Computed values

Compound  Symmetry  System  Method  Remark  Result
Sr2Ca(PO4)2  #166  -  r2SCAN meta-GGA  -  frequency ω of the strongest infrared-active mode 1000 1/cm; integrated intensity of the strongest infrared absorption band 3322 km/mol; combined IR intensity of all vibrational modes 8257 km/mol; highest LO frequency of the IR-active modes 1197 1/cm
CaCdSn  P-62m  -  HSE06 with spin–orbit coupling  -  Seebeck coefficient S of the undoped material at 300 K -78 uV/K; Seebeck coefficient S of the undoped material at 600 K -90 uV/K; Seebeck coefficient S of the undoped material at 900 K -87 uV/K
Ba6Te5Se  #12  free holes  HSE06 with spin–orbit coupling  -  thermoelectric power at 600 K and a carrier density of 1e+18 cm⁻³ 583 uV/K; thermoelectric power at 600 K and a carrier density of 1e+19 cm⁻³ 386 uV/K; thermoelectric power at 600 K and a carrier density of 1e+20 cm⁻³ 201 uV/K; thermoelectric power at 600 K and a carrier density of 1e+21 cm⁻³ 74 uV/K
LiGaW2O8  P2/c  -  r2SCAN meta-GGA  -  εs 17
cubic double perovskite Sr2AlNbO6  -  mobile electrons  HSE06 with spin–orbit coupling  -  thermoelectric power at 300 K and a carrier density of 1e+18 cm⁻³ -609 uV/K; thermoelectric power at 300 K and a carrier density of 1e+19 cm⁻³ -413 uV/K; thermoelectric power at 300 K and a carrier density of 1e+20 cm⁻³ -227 uV/K; thermoelectric power at 300 K and a carrier density of 1e+21 cm⁻³ -96 uV/K
AgH3C5O3S  #2  -  r2SCAN meta-GGA  -  average Ag vibrational frequency ωav 77 1/cm; average H vibrational frequency ωav 1677 1/cm; average C vibrational frequency ωav 856 1/cm; average O vibrational frequency ωav 488 1/cm; average S vibrational frequency ωav 643 1/cm
beta-AgGaO2  -  -  r2SCAN meta-GGA  -  max. EO coefficient rij 16.3 pm/V; maximum electro-optic figure of merit n³r 174 pm/V; maximum electro-optic figure of merit n³r/ε (ε along the field) 16.1 pm/V
Ag4InF7  #2  -  r2SCAN meta-GGA  without LO-TO splitting  maximum zone-center phonon frequency (no LO-TO splitting) 561 1/cm
SrCa6O(PO4)4  #166  mobile electrons  r2SCAN with spin–orbit coupling  -  thermoelectric power at 600 K and a carrier density of 1e+18 cm⁻³ -522 uV/K; thermoelectric power at 600 K and a carrier density of 1e+19 cm⁻³ -325 uV/K; thermoelectric power at 600 K and a carrier density of 1e+20 cm⁻³ -145 uV/K; thermoelectric power at 600 K and a carrier density of 1e+21 cm⁻³ -35 uV/K
SrZrSi2O7  #5  absolute temperature 300 K  r2SCAN meta-GGA  -  50% quantile of the κL-weighted phonon frequency distribution for a 100 nm grain size 106 1/cm; 90% quantile of the κL-weighted phonon frequency distribution for a 100 nm grain size 370 1/cm
CdZnSe2  #8  free holes  r2SCAN with spin–orbit coupling  -  thermoelectric power at 600 K and a carrier density of 1e+18 cm⁻³ 601 uV/K; thermoelectric power at 600 K and a carrier density of 1e+19 cm⁻³ 405 uV/K; thermoelectric power at 600 K and a carrier density of 1e+20 cm⁻³ 222 uV/K; thermoelectric power at 600 K and a carrier density of 1e+21 cm⁻³ 90 uV/K
RhSn2  #64  absolute temperature 300 K  r2SCAN meta-GGA  metallic, and in good metals electrons carry most of the heat; the lattice part leaves out scattering by electrons, so may be too high  a-axis lattice thermal conductivity 3.4 W m-1 K-1; phonon thermal conductivity along b 4.0 W m-1 K-1; κ_lat (c axis) 4.0 W m-1 K-1